Simulation summary

At the LDA on r2SCAN+rVV10 geometries level, a free-standing (111) film of 5 cation layers cut from monoclinic (P21/c) ZrO2 (with 4 HF taken up on each face per 49 Å² cell) (remark: not checked against measurements; sensitive to the arrangement of H) shows an absolute value of the vacuum-level discontinuity across the film of 0.00 eV.